Calculated properties

Crystal, Case, Method, Remark, Thickness coupling coefficient kt² [%]
Li-Si co-doped wurtzite GaN with 4.17% Li and 8.33% Si on the cation sites, "stress-free, one quasi-random Ga42Si4Li2N48 cell", r2SCAN+rVV10, not checked against measurements, 1.7
wurtzite AlN with Nd on 33.3% of the cation sites, "stress-free, one quasi-random Al32Nd16N48 cell", HSE06, the same calculation in r2SCAN+rVV10 missed its lab check, 6.6
wurtzite ZnO doped with Li on 8.33% of cation sites and charge-compensated by vacancies on 4.17% of the O sites, "stress-free, one quasi-random Zn44Li4O46 cell", LDA, not checked against measurements, 8.9
"wurtzite AlN with Sc on 33.3% of the cation sites, with the dopants filling adjacent basal planes in turn", "stress-free, Al32Sc16N48 cell", HSE06, the same calculation in r2SCAN+rVV10 missed its lab check, 9.2
Sc-doped wurtzite GaN with Sc on 8.33% of cation sites, "(0001) film at -2% biaxial strain, one quasi-random Ga44Sc4N48 cell", LDA, not checked against measurements, 1.2
In-Gd co-doped wurtzite AlN with 16.7% In and 16.7% Gd on the cation sites, "stress-free, one quasi-random Al32In8Gd8N48 cell", r2SCAN, the same calculation in r2SCAN+rVV10 missed its lab check, 6.8
gallium-doped wurtzite ZnO (8.33% of the cation sites) with 4.17% compensating cation vacancies, "stress-free, one quasi-random Zn42Ga4O48 cell", PBEsol, "not checked against measurements; the gap is narrow, which makes responses unsure", 7.5
wurtzite AlN with Ca on 8.33% of the cation sites and O on 8.33% of the anion sites, "stress-free, one quasi-random Al44Ca4N44O4 cell", LDA, the same calculation in r2SCAN+rVV10 missed its lab check, 10.8
zirconium-doped wurtzite Al0.75Sc0.25N (18.8% of the cation sites) with 6.25% compensating cation vacancies, "stress-free, one quasi-random Al24Sc12Zr9N48 cell", r2SCAN, the same calculation in r2SCAN+rVV10 missed its lab check, 28.6
wurtzite Al0.75Sc0.25N with Zn on 4.17% of the cation sites and Si on 4.17% of the cation sites, "stress-free, one quasi-random Al32Sc12Si2Zn2N48 cell", PBEsol, the same calculation in r2SCAN+rVV10 missed its lab check, 16.9
Zn-Ti co-doped wurtzite Al0.67Sc0.33N with 2.08% Zn and 2.08% Ti on the cation sites, "stress-free, one quasi-random Al30Sc16TiZnN48 cell", LDA, the same calculation in r2SCAN+rVV10 missed its lab check, 28.6
wurtzite GaN doped with Mg on 6.25% of cation sites and charge-compensated by vacancies on 2.08% of the N sites, "stress-free, one quasi-random Ga45Mg3N47 cell", r2SCAN+rVV10, not checked against measurements, 2.1
Dy-doped wurtzite AlN with Dy on 33.3% of cation sites, "stress-free, one quasi-random Al32Dy16N48 cell", r2SCAN, the same calculation in r2SCAN+rVV10 missed its lab check, 11.4
wurtzite AlN with Mg on 4.17% of the cation sites and Hf on 4.17% of the cation sites, "stress-free, one quasi-random Al44Mg2Hf2N48 cell", LDA, the same calculation in r2SCAN+rVV10 missed its lab check, 10.4
Mg-substituted wurtzite ZnO (50% of all cation sites) with substitution limited to every second c-plane cation layer, "stress-free, Zn24Mg24O48 cell", LDA, not checked against measurements, 16.9
Be-doped wurtzite ZnO with Be on 25% of cation sites, "(0001) film at +2% biaxial strain, one quasi-random Zn36Be12O48 cell", LDA, not checked against measurements, 9.9